Relaxed structures from a DFT study of these cases:
- O on N's site with added H near the interface of Al2O3 on GaN(0001)
- O on N's site near the interface of Al2O3 on GaN(0001)

They can include metastable forms and reference structures, such as a clean host or a free molecule. Learned potentials proposed many of the starting structures, and made any amorphous part.

A periodic cell (Al52Ga75H5N74O80), relaxed in r2SCAN:
286
Lattice="11.4785 0 0 -0.4415 11.47 0 -0.3313 -0.3754 23.6772" pbc="T T T"
N 7.861 5.497 0.026
N 0.793 10.09 0.029
N 8.736 2.459 0.098
N 2.525 4.006 0.078
N 10.953 4.784 0.11
N 6.96 8.556 0.139
N 6.538 0.179 0.224
N 0.341 1.684 0.186
N 4.755 6.261 0.153
N 1.689 7.064 0.244
N 3.907 9.377 0.176
N 10.043 7.835 0.28
N 9.157 10.894 0.276
Ga 5.158 1.488 0.673
Ga 2.158 2.198 0.708
Ga 7.353 3.739 0.669
Ga 4.31 4.47 0.749
Ga 2.542 10.631 0.742
Ga 8.3 0.735 0.843
Ga 10.473 3.002 0.752
Ga 1.221 5.24 0.785
Ga 9.574 6.002 0.788
Ga 6.561 6.751 0.762
Ga 3.5 7.581 0.784
Ga 0.339 8.362 0.814
Ga 5.672 9.835 0.816
Ga 10.967 11.336 0.798
Ga 8.68 9.09 0.87
N 5.179 1.446 2.663
N 2.108 2.214 2.681
N 10.5 2.956 2.698
N 7.391 3.73 2.67
N 4.298 4.495 2.714
N 1.223 5.272 2.733
N 9.611 6.012 2.732
N 6.539 6.789 2.721
N 3.47 7.576 2.72
N 2.532 10.625 2.709
N 10.958 11.364 2.742
N 8.286 0.693 2.769
N 0.355 8.324 2.755
N 8.716 9.099 2.786
N 5.652 9.864 2.751
Ga 3.425 0.942 3.347
Ga 5.635 3.22 3.334
Ga 4.777 6.272 3.345
Ga 1.708 7.057 3.271
Ga 6.507 0.193 3.363
Ga 0.351 1.69 3.36
Ga 8.723 2.484 3.364
Ga 2.537 3.991 3.379
Ga 10.93 4.733 3.363
Ga 7.846 5.498 3.361
Ga 10.043 7.804 3.364
Ga 6.956 8.573 3.397
Ga 3.876 9.373 3.357
Ga 0.793 10.097 3.417
Ga 9.177 10.885 3.394
O 1.853 7.106 5.18
N 6.51 0.19 5.312
N 3.406 0.943 5.307
N 0.349 1.662 5.318
N 8.719 2.457 5.319
N 5.625 3.231 5.295
N 2.493 4.042 5.342
N 10.901 4.671 5.288
N 7.86 5.512 5.31
N 4.78 6.286 5.3
N 10 7.829 5.29
N 6.948 8.592 5.339
N 3.874 9.382 5.31
N 9.18 10.885 5.342
N 0.779 10.03 5.363
Ga 5.175 1.451 5.95
Ga 7.401 3.739 5.949
Ga 4.293 4.507 5.934
Ga 6.555 6.789 5.948
Ga 3.537 7.602 5.942
Ga 8.281 0.679 5.962
Ga 2.089 2.222 5.981
Ga 10.491 2.922 5.969
Ga 9.649 6.022 5.961
Ga 0.28 8.233 6.047
Ga 8.724 9.101 5.963
Ga 5.638 9.886 5.959
Ga 2.526 10.625 5.981
Ga -0.523 11.352 5.997
Ga 1.113 5.285 6.058
H 0.145 6.588 6.51
N 8.293 0.664 7.915
N 5.178 1.449 7.896
N 2.102 2.192 7.942
N 10.519 2.948 7.936
N 7.419 3.735 7.899
N 4.321 4.505 7.876
N 9.604 6.016 7.923
N 6.539 6.811 7.892
N 3.411 7.565 7.874
N 8.766 9.087 7.918
N 5.629 9.877 7.905
N 2.538 10.632 7.928
N -0.073 -0.091 7.953
N 1.253 5.214 8.041
N 0.359 8.36 8.006
Ga 8.739 2.448 8.541
Ga 5.644 3.231 8.505
Ga 4.766 6.295 8.487
Ga 6.98 8.613 8.513
Ga 3.858 9.36 8.54
Ga 6.512 0.2 8.556
Ga 3.429 0.929 8.588
Ga 0.35 1.672 8.632
Ga 2.596 3.952 8.578
Ga 10.905 4.743 8.593
Ga 7.844 5.525 8.557
Ga 1.663 7.048 8.59
Ga 10.069 7.786 8.594
Ga 0.797 10.11 8.644
Ga 9.197 10.876 8.578
N 5.64 3.253 10.431
N 4.781 6.321 10.409
N 6.992 8.664 10.445
N 6.49 0.246 10.503
N 3.406 0.923 10.545
N 8.743 2.449 10.48
N 2.618 3.963 10.537
N 7.815 5.532 10.522
N 10.071 7.752 10.549
N 3.854 9.37 10.48
N 9.221 10.885 10.526
N 0.351 1.638 10.633
N 10.875 4.741 10.567
N 1.701 7.028 10.573
N 0.809 10.031 10.604
Ga 1.231 5.208 11.003
Ga 10.477 2.926 11.147
Ga 7.398 3.718 11.052
Ga 4.388 4.556 11.078
Ga 6.513 6.868 11.068
Ga 3.491 7.584 11.094
Ga 8.776 9.11 11.094
Ga 5.636 9.919 11.057
Ga 8.283 0.666 11.177
Ga 5.153 1.522 11.17
Ga 2.131 2.206 11.223
Ga 2.546 10.614 11.219
Ga 9.536 6.019 11.279
Ga 0.343 8.241 11.256
Ga -0.51 11.277 11.309
H 8.315 0.612 12.711
O 1.104 5.03 12.839
O 6.586 7.387 12.833
O 4.802 1.942 12.943
O 7.322 3.373 12.878
O 4.785 4.786 12.918
O 3.883 7.504 12.894
O 9.075 8.97 12.926
O 5.341 9.991 12.874
O 1.831 2.45 13.062
O 10.395 3.002 13.086
O 9.032 6.134 13.137
O -0.252 10.72 13.106
O 2.565 10.845 13.103
O 0.226 7.863 13.169
Al 5.607 3.315 13.743
Al 8.143 7.677 13.662
Al 0.505 3.595 13.794
Al 5.299 8.377 13.806
Al 8.73 2.904 13.887
Al 4.026 6.063 13.924
Al 0.837 6.383 13.935
Al 4.179 10.888 13.934
Al 10.571 9.21 14.072
Al 1.134 11.156 14.311
Al 2.832 2.417 14.546
O 8.647 1.334 14.754
O -0.293 5.241 14.825
O 2.423 6.204 14.765
Al 9.337 5.738 14.914
O 6.966 8.621 14.855
O 5.526 0.472 15.012
O 4.112 3.616 14.994
O 4.254 9.418 14.972
O 5.083 6.856 15.065
O 9.649 7.627 15.105
O 0.41 0.799 15.173
O 3.028 0.763 15.237
O 6.643 2.983 15.23
O 8.977 4.017 15.188
O 0.716 9.644 15.238
O 9.441 10.247 15.223
Al 10.139 0.503 15.369
O 1.347 3.164 15.373
Al 7.016 1.178 15.591
O 7.529 5.943 15.653
Al 7.957 9.642 15.946
Al 6.501 7.318 16.128
Al 7.46 4.224 16.292
Al 4.49 0.846 16.499
Al 2.414 6.495 16.514
Al 0.615 1.974 16.637
Al -0.164 5.057 16.627
O 7.246 11.096 16.559
Al 4.346 3.973 16.725
Al 4.067 9.16 16.661
O 2.579 8.222 16.849
O 10.319 1.428 16.851
O 0.745 6.48 16.919
Al 0.979 9.123 16.893
O 9.728 5.827 16.963
Al 9.623 7.613 17.019
O 7.97 8.273 17.086
O 6.139 1.444 17.207
O 3.81 2.379 17.276
O 5.325 8.058 17.35
O 5.922 4.533 17.371
O 3.234 5.223 17.418
O 10.772 8.904 17.436
O -0.037 3.548 17.512
O 3.97 10.757 17.457
O 8.499 3.822 17.776
Al 9.561 2.465 18.027
Al 7.141 0.376 18.079
O 1.503 1.4 18.118
O 1.557 9.868 18.478
Al 9.058 5.364 18.695
O 8.486 1.197 18.761
Al 3.292 2.327 18.962
O 9.697 7.229 19.005
Al 5.068 7.682 19.064
Al 10.265 9.305 19.117
Al 1.526 -0.012 19.21
Al 5.889 4.642 19.2
O 5.9 10.801 19.25
O 2.126 3.684 19.34
O 8.675 10.127 19.346
O -0.634 11.022 19.312
Al 0.304 3.47 19.387
Al 2.924 5.324 19.371
O 4.644 6.017 19.429
O 3.744 8.82 19.426
Al 4.085 10.662 19.355
O 10.559 2.198 19.508
O 10.702 4.962 19.456
O 1.675 6.648 19.463
O 3.389 0.613 19.597
Al 1.941 8.452 19.649
Al 9.856 0.504 19.674
O 4.799 3.277 19.666
O 7.532 5.215 19.702
Al -0.194 6.67 19.812
O 6.496 8.099 19.934
Al 7.107 9.693 19.861
O 0.114 8.508 20.077
O 1.576 -0.271 21.139
O 6.723 2.084 21.336
O 0.535 3.622 21.309
O 3.04 5.135 21.3
O 3.975 10.633 21.321
O 9.317 0.631 21.407
Al 5.234 2.94 21.549
O 5.804 4.77 21.52
O 2.038 8.659 21.469
O 3.4 2.289 21.552
O 8.958 3.857 21.571
Al 7.601 5.133 21.643
O 10.786 6.323 21.555
O 7.237 9.763 21.631
Al 3.161 0.464 21.679
O 8.019 6.923 21.719
O 4.826 7.646 21.738
O 10.022 9.267 21.731
Al 0.472 9.597 21.759
Al 8.34 2.133 21.888
Al 2.232 3.644 21.867
Al 10.604 4.521 21.903
Al 6.629 8.072 21.881
Al 4.478 5.896 21.967
Al 3.665 9.013 22
Al 9.627 7.529 22.132
Al 8.761 10.482 22.136
H -0.001 1.28 22.841
H 6.24 -0.22 22.88
H 1.35 6.714 22.9
N 5.257 2.868 23.647
N 3.089 0.515 23.654

A periodic cell (Al52Ga75H5N74O80), relaxed in r2SCAN:
286
Lattice="11.4785 0 0 -0.4415 11.47 0 -0.3313 -0.3754 23.6772" pbc="T T T"
N 2.542 3.989 0.032
N 7.85 5.5 0.033
N 0.793 10.122 -0.002
N 8.74 2.459 0.114
N 10.94 4.787 0.092
N 6.537 0.166 0.238
N 0.332 1.702 0.19
N 4.731 6.271 0.187
N 1.672 7.065 0.216
N 6.958 8.554 0.157
N 3.893 9.352 0.204
N 10.033 7.838 0.264
N 9.153 10.888 0.287
Ga 5.162 1.484 0.669
Ga 2.16 2.194 0.687
Ga 7.355 3.74 0.674
Ga 4.309 4.463 0.743
Ga 1.229 5.221 0.725
Ga 2.541 10.633 0.736
Ga 10.473 3.025 0.779
Ga 9.572 6.01 0.786
Ga 6.546 6.751 0.779
Ga 3.446 7.564 0.849
Ga 0.332 8.388 0.764
Ga 5.661 9.821 0.836
Ga 10.962 11.351 0.792
Ga 8.299 0.733 0.855
Ga 8.686 9.079 0.895
N 1.267 5.18 2.633
N 5.192 1.444 2.663
N 2.121 2.187 2.663
N 10.504 3.003 2.731
N 7.398 3.729 2.675
N 4.32 4.484 2.71
N 9.588 6.02 2.727
N 6.504 6.79 2.741
N 0.339 8.434 2.667
N 2.55 10.633 2.704
N 10.946 11.405 2.736
N 8.287 0.693 2.782
N 3.346 7.538 2.808
N 8.729 9.081 2.819
N 5.632 9.843 2.774
Ga 3.441 0.937 3.336
Ga 0.349 1.723 3.35
Ga 5.649 3.215 3.33
Ga 2.562 3.961 3.324
Ga 7.834 5.504 3.348
Ga 1.493 6.997 3.327
Ga 6.506 0.18 3.364
Ga 8.737 2.493 3.367
Ga 10.975 4.815 3.393
Ga 4.729 6.275 3.358
Ga 10.113 7.784 3.398
Ga 6.961 8.567 3.407
Ga 3.843 9.339 3.372
Ga 0.796 10.146 3.37
Ga 9.18 10.88 3.393
H 0.12 6.594 4.169
N 6.518 0.187 5.317
N 3.425 0.942 5.303
N 0.354 1.687 5.317
N 8.737 2.468 5.329
N 5.644 3.229 5.296
N 2.538 4.008 5.304
N 7.857 5.518 5.309
N 4.765 6.291 5.321
N 3.866 9.364 5.331
N 0.795 10.086 5.331
N 9.185 10.887 5.348
N 10.94 4.715 5.374
N 10.043 7.835 5.374
N 6.96 8.591 5.355
O 1.767 7.072 5.543
Ga 5.189 1.452 5.949
Ga 4.318 4.5 5.929
Ga -0.084 -0.088 5.986
Ga 8.289 0.685 5.961
Ga 2.104 2.207 5.968
Ga 10.502 2.94 5.991
Ga 7.411 3.74 5.952
Ga 1.208 5.218 6.014
Ga 9.619 6.025 5.965
Ga 6.549 6.793 5.952
Ga 3.54 7.6 6.017
Ga 0.308 8.349 6.014
Ga 8.73 9.108 5.988
Ga 5.641 9.883 5.962
Ga 2.545 10.636 5.978
N -0.068 -0.099 7.946
N 8.296 0.671 7.917
N 5.178 1.452 7.897
N 2.1 2.205 7.932
N 7.418 3.741 7.905
N 4.317 4.514 7.874
N 9.613 6.021 7.921
N 6.549 6.814 7.899
N 3.451 7.582 7.939
N 0.354 8.311 7.949
N 8.765 9.096 7.94
N 5.636 9.886 7.911
N 2.536 10.631 7.927
N 10.521 2.944 7.954
N 1.223 5.264 7.966
Ga 8.738 2.45 8.548
Ga 5.64 3.234 8.507
Ga 4.787 6.293 8.51
Ga 6.979 8.619 8.525
Ga 6.517 0.207 8.56
Ga 3.426 0.936 8.584
Ga 0.353 1.666 8.632
Ga 2.58 3.977 8.551
Ga 10.903 4.744 8.585
Ga 7.85 5.527 8.562
Ga 1.69 7.059 8.583
Ga 10.063 7.788 8.593
Ga 3.873 9.38 8.561
Ga 0.795 10.088 8.623
Ga 9.198 10.884 8.584
N 5.634 3.256 10.434
N 4.788 6.32 10.426
N 6.491 0.253 10.508
N 3.401 0.927 10.538
N 8.742 2.453 10.486
N 2.604 3.977 10.508
N 7.82 5.534 10.525
N 10.074 7.754 10.544
N 6.991 8.667 10.456
N 3.858 9.382 10.494
N 9.222 10.89 10.53
N 0.349 1.635 10.627
N 10.88 4.744 10.557
N 1.703 7.031 10.563
N 0.805 10.02 10.582
Ga 1.228 5.218 11.008
Ga 10.478 2.927 11.145
Ga 7.395 3.721 11.054
Ga 4.38 4.556 11.078
Ga 6.519 6.87 11.081
Ga 3.496 7.591 11.092
Ga 8.777 9.113 11.096
Ga 5.639 9.928 11.071
Ga 8.283 0.671 11.184
Ga 5.148 1.523 11.172
Ga 2.125 2.213 11.204
Ga 2.54 10.617 11.215
Ga 9.54 6.021 11.28
Ga 0.343 8.238 11.259
Ga -0.508 11.273 11.304
H 8.319 0.608 12.717
O 1.104 5.032 12.837
O 6.589 7.386 12.842
O 4.785 1.942 12.945
O 7.315 3.37 12.876
O 4.774 4.782 12.92
O 3.886 7.515 12.892
O 9.078 8.967 12.925
O 5.343 10.005 12.884
O 1.836 2.455 13.039
O 10.396 3.005 13.082
O 9.039 6.133 13.136
O -0.245 10.712 13.097
O 2.558 10.839 13.096
O 0.228 7.856 13.163
Al 5.603 3.311 13.748
Al 8.148 7.676 13.669
Al 0.512 3.592 13.791
Al 5.302 8.39 13.812
Al 8.727 2.905 13.886
Al 4.032 6.074 13.918
Al 0.84 6.382 13.941
Al 4.168 10.901 13.943
Al 10.572 9.207 14.075
Al 1.133 11.141 14.313
Al 2.847 2.399 14.517
O 8.65 1.333 14.749
O -0.285 5.235 14.829
O 2.432 6.199 14.758
Al 9.344 5.737 14.916
O 6.967 8.628 14.855
O 5.532 0.479 15.013
O 4.12 3.594 14.996
O 4.253 9.426 14.973
O 5.084 6.863 15.065
O 9.647 7.629 15.101
O 3.044 0.747 15.22
O 0.418 0.785 15.18
O 6.651 2.981 15.226
O 8.974 4.021 15.182
O 0.709 9.623 15.231
O 9.442 10.253 15.22
Al 10.144 0.51 15.37
O 1.365 3.146 15.35
Al 7.022 1.179 15.593
O 7.531 5.948 15.649
Al 7.96 9.646 15.946
Al 6.503 7.324 16.128
Al 7.457 4.228 16.284
Al 4.496 0.848 16.504
Al 2.425 6.504 16.503
Al 0.627 1.988 16.634
Al -0.15 5.085 16.634
O 7.25 11.099 16.559
Al 4.333 3.966 16.724
Al 4.074 9.166 16.663
O 10.319 1.473 16.83
O 2.594 8.224 16.842
O 0.741 6.537 16.876
Al 0.971 9.087 16.888
O 9.732 5.83 16.958
Al 9.618 7.615 17.022
O 7.968 8.275 17.083
O 6.145 1.448 17.209
O 3.809 2.373 17.289
O 5.332 8.063 17.348
O 5.914 4.533 17.357
O 3.213 5.215 17.409
O 10.758 8.912 17.434
O 0.025 3.578 17.505
O 3.981 10.759 17.458
O 8.496 3.827 17.77
Al 9.536 2.458 18.03
Al 7.136 0.368 18.08
O 1.494 1.397 18.115
O 1.55 9.857 18.466
Al 9.055 5.366 18.696
O 8.484 1.187 18.761
Al 3.326 2.327 18.991
O 9.69 7.226 18.999
Al 5.068 7.682 19.061
Al 10.26 9.312 19.117
Al 1.527 -0.017 19.195
Al 5.89 4.648 19.184
O 8.669 10.128 19.348
O 5.9 10.799 19.256
O -0.638 11.026 19.308
Al 0.312 3.469 19.373
O 2.146 3.676 19.366
O 10.702 4.962 19.443
Al 2.925 5.33 19.371
O 4.644 6.015 19.403
O 1.665 6.646 19.448
O 3.74 8.814 19.414
Al 4.088 10.65 19.36
O 10.553 2.205 19.492
O 3.401 0.601 19.588
Al 1.939 8.451 19.645
Al 9.856 0.506 19.682
O 4.826 3.275 19.666
O 7.526 5.215 19.7
Al -0.202 6.672 19.812
O 6.488 8.101 19.942
Al 7.105 9.692 19.872
O 0.109 8.508 20.07
O 1.582 -0.268 21.118
O 6.729 2.078 21.344
O 0.528 3.623 21.295
O 3.041 5.148 21.295
O 3.973 10.613 21.328
O 9.319 0.632 21.414
O 3.415 2.281 21.52
O 5.791 4.778 21.539
O 10.769 6.321 21.543
O 2.032 8.656 21.465
Al 5.244 2.942 21.556
O 8.944 3.857 21.566
O 7.234 9.762 21.641
Al 3.168 0.456 21.669
Al 7.587 5.134 21.652
O 8.004 6.922 21.717
O 4.819 7.642 21.749
O 10.014 9.269 21.721
Al 0.469 9.61 21.744
Al 2.237 3.637 21.825
Al 8.342 2.134 21.903
Al 10.593 4.518 21.891
Al 6.62 8.072 21.895
Al 4.465 5.899 22.003
Al 3.653 8.999 22.025
Al 9.612 7.53 22.121
Al 8.758 10.48 22.147
H -0.029 1.312 22.846
H 6.243 -0.244 22.894
H 1.374 6.73 22.874
N 3.097 0.512 23.641
N 5.262 2.864 23.646

A periodic cell (Al52Ga75H5N74O80, charge +2), relaxed in r2SCAN:
286
Lattice="11.4785 0 0 -0.4415 11.47 0 -0.3313 -0.3754 23.6772" pbc="T T T"
N 7.822 5.473 0.013
N 0.808 10.111 0.011
N 8.733 2.461 0.105
N 2.527 3.995 0.059
N 10.963 4.75 0.056
N 6.924 8.549 0.132
N 6.532 0.167 0.226
N 0.34 1.674 0.176
N 4.751 6.254 0.169
N 1.716 7.031 0.214
N 3.891 9.356 0.18
N 9.145 10.923 0.249
N 10.039 7.825 0.419
Ga 5.151 1.48 0.66
Ga 2.16 2.189 0.681
Ga 10.479 2.984 0.741
Ga 7.33 3.715 0.663
Ga 4.307 4.455 0.736
Ga 9.544 5.861 0.705
Ga 0.455 8.381 0.725
Ga 2.557 10.64 0.73
Ga 8.284 0.747 0.839
Ga 1.218 5.215 0.756
Ga 6.548 6.741 0.761
Ga 3.504 7.564 0.805
Ga 8.583 9.181 0.809
Ga 5.642 9.834 0.816
Ga 10.96 11.337 0.777
Ga 10.044 7.782 2.583
N 5.182 1.433 2.657
N 2.108 2.197 2.661
N 10.503 2.963 2.705
N 7.391 3.72 2.669
N 4.303 4.483 2.707
N 1.218 5.258 2.73
N 9.597 5.95 2.682
N 6.531 6.782 2.726
N 0.391 8.327 2.709
N 2.536 10.617 2.702
N 10.949 11.361 2.726
N 8.287 0.682 2.77
N 3.433 7.556 2.764
N 8.697 9.107 2.755
N 5.646 9.846 2.758
Ga 3.432 0.935 3.333
Ga 0.353 1.69 3.346
Ga 5.636 3.204 3.325
Ga 2.551 3.963 3.342
Ga 4.767 6.256 3.346
Ga 1.675 7.026 3.299
Ga 6.505 0.182 3.362
Ga 8.723 2.477 3.36
Ga 10.938 4.73 3.372
Ga 7.826 5.485 3.353
Ga 6.95 8.557 3.403
Ga 3.868 9.363 3.362
Ga 0.794 10.117 3.385
Ga 9.181 10.884 3.396
H 10.074 7.838 4.55
N 6.516 0.176 5.311
N 3.422 0.934 5.294
N 0.348 1.682 5.307
N 8.74 2.467 5.317
N 5.639 3.22 5.287
N 2.535 3.993 5.307
N 10.941 4.755 5.327
N 7.85 5.51 5.304
N 4.751 6.282 5.302
O 1.654 7.043 5.327
N 6.968 8.581 5.343
N 3.854 9.349 5.315
N 0.79 10.086 5.331
N 9.185 10.869 5.341
N 10.071 7.798 5.557
Ga 4.319 4.486 5.934
Ga 11.385 -0.085 6.001
Ga 8.284 0.682 5.967
Ga 5.186 1.443 5.951
Ga 2.103 2.189 5.976
Ga 10.503 2.941 5.982
Ga 7.399 3.724 5.957
Ga 1.202 5.176 6.021
Ga 9.587 5.96 6.023
Ga 6.538 6.787 5.961
Ga 3.514 7.583 5.976
Ga 8.696 9.131 6.039
Ga 5.636 9.873 5.965
Ga 2.549 10.639 5.982
Ga 0.351 8.387 6.076
N -0.075 -0.107 7.948
N 8.294 0.663 7.914
N 5.174 1.444 7.89
N 2.094 2.196 7.929
N 10.52 2.947 7.934
N 7.413 3.734 7.901
N 4.313 4.505 7.867
N 1.215 5.263 7.949
N 9.602 6.006 7.945
N 6.541 6.809 7.896
N 3.417 7.564 7.887
N 5.629 9.873 7.904
N 2.528 10.624 7.92
N 0.361 8.304 7.973
N 8.758 9.091 7.96
Ga 5.635 3.223 8.514
Ga 4.772 6.288 8.502
Ga 6.967 8.611 8.547
Ga 6.51 0.2 8.566
Ga 3.425 0.928 8.59
Ga 0.347 1.662 8.639
Ga 8.736 2.445 8.553
Ga 2.578 3.968 8.553
Ga 10.898 4.733 8.609
Ga 7.831 5.516 8.587
Ga 1.685 7.044 8.611
Ga 10.055 7.778 8.62
Ga 3.861 9.367 8.552
Ga 0.794 10.093 8.649
Ga 9.193 10.884 8.61
N 5.631 3.247 10.434
N 4.781 6.32 10.414
N 6.485 0.251 10.505
N 3.398 0.917 10.536
N 8.743 2.448 10.484
N 2.602 3.973 10.499
N 7.811 5.529 10.537
N 6.984 8.663 10.467
N 3.851 9.373 10.478
N 9.218 10.887 10.545
N 0.342 1.629 10.622
N 10.879 4.737 10.564
N 1.702 7.023 10.569
N 10.068 7.749 10.554
N 0.798 10.016 10.594
Ga 1.228 5.208 11.021
Ga 7.392 3.711 11.062
Ga 4.38 4.552 11.075
Ga 6.509 6.865 11.098
Ga 3.496 7.589 11.101
Ga 8.77 9.111 11.118
Ga 5.63 9.927 11.076
Ga 8.275 0.669 11.197
Ga 5.139 1.518 11.18
Ga 2.121 2.205 11.196
Ga 10.476 2.92 11.161
Ga 2.538 10.606 11.224
Ga 9.535 6.015 11.296
Ga 0.338 8.233 11.273
Ga -0.511 11.271 11.328
H 8.299 0.607 12.728
O 1.106 5.027 12.841
O 7.321 3.351 12.877
O 4.803 4.785 12.905
O 6.593 7.39 12.855
O 3.907 7.523 12.89
O 9.083 8.966 12.939
O 5.331 10.022 12.881
O 4.756 1.95 12.953
O 1.837 2.445 13.022
O 10.404 3.005 13.091
O 9.043 6.13 13.144
O -0.245 10.718 13.118
O 2.554 10.819 13.094
O 0.227 7.846 13.159
Al 8.152 7.675 13.686
Al 5.614 3.309 13.751
Al 0.531 3.584 13.793
Al 5.308 8.415 13.818
Al 8.734 2.909 13.903
Al 4.068 6.075 13.906
Al 0.86 6.385 13.942
Al 4.158 10.929 13.955
Al 10.578 9.207 14.094
Al 1.144 11.107 14.34
Al 2.887 2.377 14.474
O 2.463 6.188 14.73
O 8.676 1.335 14.761
O -0.261 5.246 14.844
Al 9.365 5.738 14.921
O 6.972 8.636 14.864
O 5.566 0.491 15.01
O 4.135 3.596 14.981
O 4.271 9.448 14.978
O 5.086 6.866 15.083
O 9.634 7.627 15.113
O 3.095 0.72 15.189
O 0.463 0.758 15.24
O 6.669 2.989 15.226
O 8.976 4.035 15.191
O 0.708 9.565 15.228
O 9.455 10.268 15.238
O 1.404 3.131 15.33
Al 10.18 0.528 15.391
Al 7.048 1.188 15.596
O 7.553 5.969 15.69
Al 7.967 9.662 15.945
Al 6.506 7.339 16.141
Al 7.456 4.243 16.288
Al 4.524 0.86 16.496
Al 2.498 6.537 16.458
Al 0.665 2.041 16.641
Al -0.083 5.181 16.64
O 7.257 11.107 16.57
Al 4.322 3.971 16.709
Al 4.11 9.2 16.668
O 10.349 1.581 16.806
O 0.776 6.705 16.764
O 2.67 8.23 16.854
Al 0.961 8.922 16.86
O 9.784 5.842 16.999
Al 9.587 7.619 17.028
O 7.961 8.307 17.107
O 6.16 1.469 17.213
O 3.809 2.374 17.268
O 5.9 4.539 17.353
O 3.187 5.219 17.401
O 5.35 8.083 17.367
O 10.737 8.896 17.436
O 0.146 3.692 17.524
O 4.003 10.782 17.476
O 8.492 3.853 17.785
Al 9.492 2.461 18.031
Al 7.124 0.367 18.081
O 1.522 1.441 18.148
O 1.532 9.812 18.447
Al 9.059 5.374 18.721
O 8.491 1.167 18.753
Al 3.283 2.312 18.952
O 9.677 7.206 19.039
Al 5.064 7.68 19.065
Al 10.284 9.341 19.093
Al 1.546 -0.036 19.163
Al 5.872 4.636 19.174
O 5.915 10.786 19.264
O -0.625 11.055 19.267
Al 0.33 3.473 19.367
O 2.16 3.685 19.396
Al 2.901 5.341 19.364
O 4.624 6.012 19.412
O 1.617 6.648 19.434
O 8.706 10.127 19.432
Al 4.101 10.655 19.368
O 10.546 2.232 19.463
O 3.744 8.816 19.452
O 3.392 0.592 19.599
O 10.673 4.947 19.577
Al 1.93 8.452 19.638
Al 9.877 0.528 19.677
O 4.815 3.256 19.66
O 7.508 5.221 19.709
Al -0.235 6.695 19.872
O 6.498 8.079 19.947
Al 7.119 9.672 19.861
O 0.086 8.534 20.101
O 1.574 -0.289 21.118
O 6.72 2.059 21.348
O 0.536 3.575 21.304
O 3.011 5.166 21.31
O 3.978 10.622 21.336
O 9.341 0.653 21.409
Al 5.231 2.925 21.521
O 5.781 4.761 21.531
O 2.026 8.631 21.469
O 3.412 2.279 21.551
O 8.931 3.855 21.572
Al 7.573 5.124 21.619
O 10.787 6.351 21.627
O 7.227 9.753 21.64
Al 3.158 0.454 21.653
O 4.818 7.631 21.745
Al 0.47 9.592 21.734
Al 2.236 3.634 21.824
Al 10.599 4.509 21.806
O 8.021 6.915 21.771
O 10.019 9.241 21.816
Al 8.335 2.133 21.889
Al 6.614 8.062 21.865
Al 4.463 5.889 21.974
Al 3.655 8.995 21.987
Al 8.758 10.487 22.096
Al 9.614 7.526 22.215
H -0.011 1.283 22.831
H 6.234 -0.238 22.881
H 1.417 6.663 22.87
N 3.089 0.51 23.641
N 5.25 2.853 23.648
